Crystal	System	Functional	Remark	Result
a-InGaZnO₄ at a low density of 5.53 g/cm³	O atom (bonded to 2 In and 1 Ga at 1.88 to 2.22 Å), undefected host, quenched structure no. 2	r²SCAN	such values missed their lab check; a learned potential made the glass	electric quadrupole coupling constant C_Q of the O-17 nucleus -3.71 MHz; η_Q 0.46
amorphous In-Ga-Zn oxide (In:Ga:Zn = 1:1:2)	O atom (bonded to 3 In and 1 Zn; 2.64 Å from the defect) at interstitial H (charge -1; as a hydroxyl; nearest metals Ga at 2.3 Å, Zn at 2.4 Å, Zn at 2.5 Å, Ga at 2.6 Å and In at 2.8 Å)	LAK on r2SCAN geometries	such values missed their lab check; a learned potential made the glass; metals trap two of the electrons, and in HSE06 such forms are almost never as stable as charge +1; includes a lasting rearrangement of the glass	electric quadrupole coupling constant C_Q of the O-17 nucleus -1.57 MHz